Calculated properties

compound & space group & case & functional & Seebeck coefficient α for a doping density of 1e+18/cm³ at 900 K [uV/K] & Seebeck coefficient α for a doping density of 1e+19/cm³ at 900 K [uV/K] & Seebeck coefficient α for a doping density of 1e+20/cm³ at 900 K [uV/K] \\
\hline
PbSb2O6-type CaSb2O6 & P-31m & electrons & HSE06+SOC & -524 & -328 & -148 \\